With r2SCAN+rVV10, we obtain for AlGeS3 [R-3] a magnetic moment per atom of 0.00 μB per atom.